First-principles data

r²SCAN+U+rVV10 and HSE06 gives MnC6O6N2H6S2F6 (P-1) a position of the strongest infrared absorption band of 1194 cm⁻¹, an IR intensity of the most intense mode of 1988 km/mol, a combined IR intensity of all vibrational modes of 7496 km/mol and an ω$_{LO}$,max of 3148 cm⁻¹.

r²SCAN+rVV10 and r²SCAN gives Rb2 S2 (Immm) a position of the strongest infrared absorption band of 139 cm⁻¹, an IR intensity of the most intense mode of 107 km/mol, a combined IR intensity of all vibrational modes of 296 km/mol and an ω$_{LO}$,max of 184 cm⁻¹.

r²SCAN predicts that CsNa$_2$Cl$_3$·2H$_2$O (C2/c) has a position of the strongest infrared absorption band of 3456 cm⁻¹, an IR intensity of the most intense mode of 1663 km/mol, a combined IR intensity of all vibrational modes of 5698 km/mol and an ω$_{LO}$,max of 3585 cm⁻¹.

r²SCAN gives Sr3MgGeN4 (Pnna) a position of the strongest infrared absorption band of 495 cm⁻¹, an IR intensity of the most intense mode of 1684 km/mol, a combined IR intensity of all vibrational modes of 8052 km/mol and an ω$_{LO}$,max of 665 cm⁻¹.

r²SCAN predicts that Al1 La1 O3 (Cmcm) has a position of the strongest infrared absorption band of 810 cm⁻¹, an IR intensity of the most intense mode of 398 km/mol, a combined IR intensity of all vibrational modes of 3670 km/mol and an ω$_{LO}$,max of 904 cm⁻¹.

r²SCAN+rVV10 and r²SCAN predicts that In2 S5 (Cc) has a position of the strongest infrared absorption band of 197 cm⁻¹, an IR intensity of the most intense mode of 426 km/mol, a combined IR intensity of all vibrational modes of 1822 km/mol and an ω$_{LO}$,max of 469 cm⁻¹.

r²SCAN+U and HSE06 predicts that F6 Mo1 Na1 Tl2 (Fm-3m) has a position of the strongest infrared absorption band of 469 cm⁻¹, an IR intensity of the most intense mode of 1158 km/mol, a combined IR intensity of all vibrational modes of 2194 km/mol and an ω$_{LO}$,max of 520 cm⁻¹.

r²SCAN predicts that Mo1 Na2 O6 Se1 (P2$_1$3) has a position of the strongest infrared absorption band of 689 cm⁻¹, an IR intensity of the most intense mode of 2227 km/mol, a combined IR intensity of all vibrational modes of 5643 km/mol and an ω$_{LO}$,max of 925 cm⁻¹.

r²SCAN predicts that Bi1 Mg2 O6 V1 (Cmcm) has a position of the strongest infrared absorption band of 755 cm⁻¹, an IR intensity of the most intense mode of 1272 km/mol, a combined IR intensity of all vibrational modes of 7186 km/mol and an ω$_{LO}$,max of 983 cm⁻¹.

r²SCAN gives Ca2 N3 Nb1 (C2/c) a position of the strongest infrared absorption band of 596 cm⁻¹, an IR intensity of the most intense mode of 2096 km/mol, a combined IR intensity of all vibrational modes of 9392 km/mol and an ω$_{LO}$,max of 784 cm⁻¹.

r²SCAN+U and HSE06 gives ordered inverse spinel Mn$_2$TiO$_4$ a position of the strongest infrared absorption band of 281 cm⁻¹, an IR intensity of the most intense mode of 1550 km/mol, a combined IR intensity of all vibrational modes of 7043 km/mol and an ω$_{LO}$,max of 704 cm⁻¹.

r²SCAN gives Na2Cd(SO4)2·4H2O (P21/c) a position of the strongest infrared absorption band of 3463 cm⁻¹, an IR intensity of the most intense mode of 2771 km/mol, a combined IR intensity of all vibrational modes of 19096 km/mol and an ω$_{LO}$,max of 3515 cm⁻¹.

r²SCAN+U+rVV10 and HSE06 predicts that Cl2 Fe1 (C2/m) has a position of the strongest infrared absorption band of 194 cm⁻¹, an IR intensity of the most intense mode of 208 km/mol, a combined IR intensity of all vibrational modes of 436 km/mol and an ω$_{LO}$,max of 302 cm⁻¹.

PBEsol+U predicts that calcite-type VBO$_3$ has a position of the strongest infrared absorption band of 1202 cm⁻¹, an IR intensity of the most intense mode of 2858 km/mol, a combined IR intensity of all vibrational modes of 5014 km/mol and an ω$_{LO}$,max of 1336 cm⁻¹.

r²SCAN+U and HSE06 gives Co1 Ni1 O12 P4 (C2/c) a position of the strongest infrared absorption band of 997 cm⁻¹, an IR intensity of the most intense mode of 2702 km/mol, a combined IR intensity of all vibrational modes of 12920 km/mol and an ω$_{LO}$,max of 1371 cm⁻¹.

r²SCAN gives Ba1 Mg2 O3 (Immm) a position of the strongest infrared absorption band of 447 cm⁻¹, an IR intensity of the most intense mode of 877 km/mol, a combined IR intensity of all vibrational modes of 3659 km/mol and an ω$_{LO}$,max of 629 cm⁻¹.